Simulation summary

Mo₄TaHf (Cmmm) | r²SCAN | Fermi-level DOS including spin-orbit effects 0.49 per eV per atom
Pt₄Rh₅V₄ (I4/m) | r²SCAN | Fermi-level DOS including spin-orbit effects 0.81 per eV per atom | cohesive energy with SOC 5.51 eV/atom
MgIrAgZn (F-43m) | r²SCAN | Fermi-level DOS including spin-orbit effects 0.34 per eV per atom
AlPtScSi (Cmc2₁) | r²SCAN | Fermi-level DOS including spin-orbit effects 0.25 per eV per atom | cohesive energy with SOC 5.32 eV/atom
Sc4CoPt (C2/c) | r²SCAN | Fermi-level DOS including spin-orbit effects 0.77 per eV per atom | cohesive energy with SOC 4.86 eV/atom
ZrIr₂Si (Cmcm) | r²SCAN | Fermi-level DOS including spin-orbit effects 0.57 per eV per atom | cohesive energy with SOC 6.75 eV/atom
Sn₂Ag₄La (P4₂/mnm) | r²SCAN | Fermi-level DOS including spin-orbit effects 0.44 per eV per atom
SnY₄PTe₂ (P2/m) | r2SCAN+rVV10 | Fermi-level DOS including spin-orbit effects 0.28 per eV per atom